First-principles data

DD-RSH-CAM run on monoclinic HfO2 in P21/c, In on Hf's site (remark: a further charge may be stable; this method missed its lab check) finished: highest stable charge state = 2 e
HSE06 on r²SCAN geometries run on V-substituted InGaZnO₄ (R3m, 11.1% of the Ga sublattice, 1.4×10²¹ cm⁻³), layered Ga/Zn ordering, periodically repeated neutral impurities of C_s symmetry, r2SCAN lattice of the pure host crystal, spin-orbit coupling not included (remark: not checked against measurements; another form is close in energy, and other methods may prefer it) finished: V share of the CB edge = 0.8 %, CBM exchange splitting ΔE_ex (minority − majority) = 0.013 eV